RbBrCl2 (space group R-3m), +2% biaxial strain in the (0001) plane, other dimensions held / r²SCAN / calculated smallest direct gap 2.861 eV
AgIn2PSe2 (space group I-4m2) / HSE / calculated smallest direct gap 0.852 eV
Ga₂Si₂O₇ (space group C2/m, #12), uniaxial [001] strain of -3.6%, laterally clamped / HSE / calculated smallest direct gap 5.918 eV
C28H14O6 (space group P21/c), at 2 GPa / HSE06+D3(BJ) / calculated smallest direct gap 1.054 eV / hole mass (harmonic mean over directions) 2.063 m_e